| compound | case | method | remark | result |
|---|---|---|---|---|
| α-quartz SiO2(10-10) with 7.6 vicinal silanols per nm² | Cl atom (in Cl3Hf; bonded to Hf; accepting an H bond from O; one of 3 alike) of the adsorbed product of the step O-H* + HfCl4 → O-HfCl3* + HCl, adsorbed at a surface density of 0.76 × 10¹⁴ per cm² | HSE06 ΔSCF on r2SCAN+rVV10 geometries | its lab check passed, but had no case like this; the product may have lower forms | Cl 2p3/2 core ionization energy (relative to the vacuum level of the surface with no adsorbate, calibrated using one experimental peak) 204.54 eV |
| Al2O3 (amorphous, bare surface) | Cl atom (in Cl2Si; bonded to Si; one of 2 alike) of reacted SiCl4 (split into Cl2Si (on O) and 2 × Cl (on Al)), adsorbed at a surface density of 0.90 × 10¹⁴ per cm² | PBEsol ΔSCF on r2SCAN+rVV10 geometries | its lab check passed, but had no case like this; one small patch, and a learned potential made the glass; other products may be lower | Cl 2p3/2 core ionization energy (relative to the vacuum level of the surface with no adsorbate, calibrated using one experimental peak) 206.45 eV |
| bare Si(100) in the p(2×2) buckled-dimer reconstruction | Cl atom (bonded to Al) of intact adsorbed AlCl3, adsorbed at a surface density of 0.85 × 10¹⁴ per cm² | PBEsol ΔSCF on r2SCAN+rVV10 geometries | its lab check passed, but had no case like this | Cl 2p3/2 core ionization energy (relative to the vacuum level of the surface with no adsorbate, calibrated using one experimental peak) 204.46 eV |
| Mo(110) slab with a p(2×1) array of O adatoms in threefold-coordinated hollows (½ monolayer) | Cl atom (in Cl3Hf; bonded to Hf) of reacted HfCl4 (split into Cl3Hf (on Mo and O) and Cl (on Mo)), adsorbed at a surface density of 0.89 × 10¹⁴ per cm² | PBEsol ΔSCF on r2SCAN+rVV10 geometries | its lab check passed, but had no case like this; other products may be lower | Cl 2p3/2 core-level binding energy relative to EF (calibrated against one experimental peak) 199.15 eV |
| bare NiAl(110) | Cl atom (bonded to Al and 2 Ni of the surface) of reacted GaCl3 (split into Cl2Ga (on Al and Ni) and Cl (on Al and Ni)), coverage 1.08 per nm² | PBEsol ΔSCF on r2SCAN+rVV10 geometries | its lab check passed, but had no case like this; other products may be lower | Cl 2p3/2 core-level binding energy relative to EF (calibrated against one experimental peak) 198.98 eV |
| bare MgO(100) | Cl atom (bonded to Ti, and to Mg of the surface; one of 4 alike) of intact adsorbed TiCl4, coverage 0.71 per nm² | r2SCAN ΔSCF on r2SCAN+rVV10 geometries | its lab check passed, but had no case like this; a bond of the surface opens | Cl 2p3/2 core ionization energy (relative to the vacuum level of the surface with no adsorbate, calibrated using one experimental peak) 203.33 eV |
| pristine copper (111) substrate | Cl atom (bonded to Si; one of 2 alike) of intact adsorbed SiH2Cl2, adsorbed at a surface density of 1.14 × 10¹⁴ per cm² | PBEsol ΔSCF on r2SCAN+rVV10 geometries | its lab check passed, but had no case like this | Cl 2p3/2 core-level binding energy relative to EF (calibrated against one experimental peak) 199.18 eV |
| InGaZnO4 (amorphous, bare surface) | Cl atom (bonded to Si; Cl-Si 2.09 Å; one of 2 alike) of intact adsorbed SiCl4, adsorbed at a surface density of 0.86 × 10¹⁴ per cm² | r2SCAN ΔSCF on r2SCAN+rVV10 geometries | its lab check passed, but had no case like this; one small patch, and a learned potential made the glass; at best metastable, as a reacted form is lower | Cl 2p3/2 core ionization energy (relative to the vacuum level of the surface with no adsorbate, calibrated using one experimental peak) 205.16 eV |
| OH-covered 4H-SiC (0001) face (one OH per topmost silicon atom) | Cl atom (bonded to Al; accepting an H bond from O) of intact adsorbed AlMe2Cl, adsorbed at a surface density of 1.02 × 10¹⁴ per cm² | HSE06 ΔSCF on r2SCAN+rVV10 geometries | its lab check passed, but had no case like this; an idealized termination | Cl 2p3/2 core ionization energy (relative to the vacuum level of the surface with no adsorbate, calibrated using one experimental peak) 203.20 eV |
| bare, unpassivated NiSi(010) (space group No. 62, Pnma setting, b shortest) | Cl atom (in CH3Cl2Si; bonded to Si) of reacted SiMeCl3 (split into CH3Cl2Si (on Ni and Si) and Cl (on Si)), adsorbed at a surface density of 0.89 × 10¹⁴ per cm² | r2SCAN ΔSCF on r2SCAN+rVV10 geometries | its lab check passed, but had no case like this; the thin slab distorts; the surface is metastable, as it has a lower form; other products may be lower | Cl 2p3/2 core-level binding energy relative to EF (calibrated against one experimental peak) 199.49 eV |
| gaseous phosphoryl chloride (POCl3) | Cl atom (bonded to P; one of 3 alike), isolated molecule | HSE06 ΔSCF on r2SCAN+rVV10 geometries | - | Cl 2p3/2 core ionization energy (vacuum-level reference, calibrated using one measured peak) 207.25 eV; chemical shift ΔEb of the chlorine 2p3/2 binding energy relative to chlorine bonded to hydrogen in HCl vapour -0.14 eV |
| pristine RuAl(110) | Cl atom (in BCl2; bonded to B, and to Ru of the surface; one of 2 alike) of reacted BCl3 (split into BCl2 (on Ru) and Cl (on Al and Ru)), adsorbed at a surface density of 1.00 × 10¹⁴ per cm² | r2SCAN ΔSCF on r2SCAN+rVV10 geometries | its lab check passed, but had no case like this; other products may be lower | Cl 2p3/2 core-level binding energy relative to EF (calibrated against one experimental peak) 199.21 eV |